At the HSE level, tetragonal Pt<sub>8</sub>CrO<sub>4</sub>(SO<sub>4</sub>)<sub>7</sub> (space group P-4) shows a theoretical band gap with spin-orbit coupling of 1.62 eV.
According to r²SCAN, a (061)-oriented orthorhombic WMo<sub>2</sub>B<sub>2</sub> surface (space group Cmmm) has a work function of 4.76 eV.
According to r²SCAN, Ti3W (space group P21/m) has a density of 8.09 g/cm³, an energy above competing phases of 69 meV/atom, a cohesive energy of 5.46 eV/atom and a states at Fermi level of 1.42 per eV per atom.
According to r²SCAN, monoclinic FeAl (iron monoaluminide) (space group P2<sub>1</sub>/m) has a gain of a spin spiral over the lowest collinear order of 0.0 meV per magnetic atom, a twist of the spin spiral of 0 ° per nm, an angle from collinear of the spiral's nearest spins that turn of 0.00 ° and a share of a twist's cost that competing couplings take away of 25 %.
At the r2SCAN+rVV10 level, monoclinic Mn<sub>3</sub>CoP<sub>3</sub> (space group C2/m) shows a formation energy of -0.53 eV per atom.
According to r²SCAN, tetragonal Sc<sub>2</sub>Ir<sub>5</sub>GaB<sub>2</sub> (space group P4/mbm) has a bulk modulus of 250 GPa.
According to r2SCAN+rVV10, rhombohedral Li(CF<sub>4</sub>)<sub>2</sub>(PF<sub>6</sub>) (space group R3) has a formation energy of -2.42 eV per atom.
According to r²SCAN, cubic PdAsS (space group P2<sub>1</sub>3) has a density of 6.59 g/cm³, an energy above competing phases of -50 meV/atom, a cohesive energy of 3.72 eV/atom and a states at Fermi level of 0.48 per eV per atom.